crystal & space group & system & theory & remark & result \\
\hline
Hg$_{3}$In$_{3}$AsP$_{2}$Se$_{3}$ & Cm & - & DFT (PBEsol) & - & cell volume per atom 27.4 Å³/atom \\
Fe3GaZn2 & P6/mmm & on the lattice of Fe3GaSn2 & r2SCAN meta-GGA & - & net magnetic moment μ 0.00 μB per atom \\
ordered MgSe$_{0.25}$Te$_{0.75}$ & R3m & (0001) in-plane biaxial strain of -0.8% & r2SCAN meta-GGA & - & static dielectric constant ε$_{0}$ 7.2 \\
Cd$_{2}$MnI$_{5}$Cl & Cm & - & rVV10 & - & cell volume per atom 34.1 Å³/atom \\
Na$_{2}$ScO$_{6}$Br & R$\bar{3}$ & - & SOGGA & - & cell volume per atom 10.9 Å³/atom \\
W$_{6}$GeSi$_{2}$ & P$\bar{6}$2m & - & DFT (PBEsol) & - & near-Fermi-level density of states (DOS, window half-width ≈ 0.2 eV) 0.600 states/eV per atom; elastic stiffness c11 279.1 GPa; elastic stiffness c12 322.7 GPa; elastic stiffness c13 240.9 GPa; elastic stiffness c33 339.8 GPa; elastic stiffness c44 111.5 GPa \\
Ag$_{2}$AuIn & P4/mmm & - & DFT-LDA & - & cell volume per atom 17.3 Å³/atom \\
Cs$_{2}$YLuS$_{4}$ & P$\bar{3}$m1 & - & r2SCAN+D3(BJ)-ATM & - & cell volume per atom 28.0 Å³/atom \\
CsLi2As & R-3m & - & r2SCAN meta-GGA & - & calculated minimum vertical band gap 0.855 eV \\
MgZr$_{3}$ & I4/mmm & - & r2SCAN meta-GGA & doubtful & avg. Fermi velocity v$_{F}$ 2.450 10⁵ m/s \\
Ta$_{2}$FeCoPt$_{4}$ & Cmmm & - & PET-OMat-S (machine-learned potential) & - & ΔH$_{f}$ -0.55 eV/atom \\
SrZnSeO$_{5}$ & C2/c & - & r2SCAN+D3(BJ)-ATM & - & ΔH$_{f}$ -1.59 eV/atom \\